| crystal | case | theory | remark | average bond length for the stretching mode [Å] |
|---|---|---|---|---|
| amorphous SiO2 surface model (OH coverage = 4.1 nm⁻²) | band of the symmetric N-C stretch of CH3 bonded to N (one mode per cell) at the reacting site after the step O-H* + O-Hf(C5H5)(NMe2)2* → (O)2Hf(C5H5)(NMe2)* + HNMe2 (earlier: HfCp(NMe2)3 binds at O-H and loses NMe2 as HNMe2), supercell cross-section 1.5 nm² | PBEsol | one small patch, and a learned potential made the glass; the product may have lower forms | 1.462 |